| crystal | space group | system | theory | result |
|---|---|---|---|---|
| Ba4CaF10 | I4/m | electrons | r2SCAN + SOC | highest power factor over relaxation time (with a coefficient of at least 100 microvolt per K, 300 K) 3.1 ×10¹⁰ W/(m K² s) |
| ZnGa2Te2Se2 | P1, no. 1 | at a temperature of 600 K | r2SCAN+rVV10 | lattice thermal conductivity 3.2 W/(m K); isotopically pure lattice thermal conductivity 3.2 W/(m K); lattice thermal conductivity in 100 nm grains 2.0 W/(m K); lattice thermal diffusivity 2.1 mm²/s; isochoric heat capacity 1.52 MJ/(m³ K); heat capacity weighted anharmonic linewidth percent of frequency 2.2 |
| Ba2SrB6O12 | R-3c | - | HSE06 | electronic permittivity 2.60; refractive index 1.61; birefringence 0.123; reflectance below the gap 0.055; electronic polarisability 23.1 Å³ per formula unit |
| Ba2Sr(PO4)2 | R-3m, no. 166 | p-type carriers | r2SCAN + SOC | Seebeck coefficient at 900 K (doping 1e+18 per cm³) 820 μV/K; Seebeck coefficient at 900 K (doping 1e+19 per cm³) 622 μV/K; Seebeck coefficient at 900 K (doping 1e+20 per cm³) 424 μV/K; Seebeck coefficient at 900 K (doping 1e+21 per cm³) 227 μV/K |
| laffittite (AgHgAsS3) | - | at a temperature of 300 K | r²SCAN | median free path (heat carriers) 14 nm; median speed (heat carriers) 1.4 km/s; median lifetime (heat carriers) 8.0 ps |
| Sn3SeS3 | P2_1/m, no. 11 | negative charge carriers (e⁻) | HSE06 + SOC | highest power factor over relaxation time (with a coefficient of at least 100 microvolt per K, 300 K) 2.7 ×10¹⁰ W/(m K² s) |
| Ba2SnVO6 | I4/mmm, no. 139 | - | r2SCAN+U and HSE06 | static permittivity 27.8 |
| Pd3Se2 | R32, no. 155 | - | r²SCAN | vibrational free energy (50 K) 26 meV/atom; vibrational free energy (100 K) 21 meV/atom; vibrational free energy (200 K) -1 meV/atom; vibrational free energy (298 K) -34 meV/atom; vibrational free energy (600 K) -180 meV/atom; vibrational free energy (1000 K) -432 meV/atom |
| zirconium diselenide (ZrSe2) | P6_3mc, no. 186 | at a temperature of 600 K | r2SCAN+rVV10 | frequency below which heat is carried in 100 nm grains (50%) 62 cm-1; frequency below which heat is carried in 100 nm grains (90%) 135 cm-1 |
| emplectite (BiCuS2) | - | at a temperature of 300 K | r2SCAN+rVV10 | cubic forces at classical thermal displacements percent of harmonic 22; four phonon percent of heat carrying phonons scattering 16; tunnelling percent of conductivity 4 |
| GaAl3N4 | Cm, no. 8 | p-type carriers | HSE06 + SOC | Seebeck coefficient at 600 K (doping 1e+18 per cm³) 703 μV/K; Seebeck coefficient at 600 K (doping 1e+19 per cm³) 505 μV/K; Seebeck coefficient at 600 K (doping 1e+20 per cm³) 315 μV/K; Seebeck coefficient at 600 K (doping 1e+21 per cm³) 163 μV/K |
| PbZrS3 | Pnma | - | r²SCAN | highest polar longitudinal frequency 339 cm-1 |